BaLiN in P42/mmc; DFT (r2SCAN); G-modulus 18 GPa; elastic modulus 48 GPa
LaNa3O3 in P-31m; DFT (r2SCAN); G-modulus 33 GPa; elastic modulus 85 GPa
ZnCu2GeTeS3 in Cm; DFT (r2SCAN); G-modulus 33 GPa; elastic modulus 86 GPa
ordered Sb2Se2.625S0.375 in P-1; r²SCAN+rVV10; G-modulus 14 GPa; elastic modulus 35 GPa
Hf2CN4 in P-3m1; r²SCAN+rVV10; G-modulus 26 GPa; elastic modulus 75 GPa
BaCsBr3 in R3c; r²SCAN+rVV10; G-modulus 3 GPa; elastic modulus 9 GPa
Sn3Se4 in R-3m; r²SCAN+rVV10; G-modulus 14 GPa; elastic modulus 37 GPa
chalcopyrite CuBS2; DFT (r2SCAN); G-modulus 69 GPa; elastic modulus 175 GPa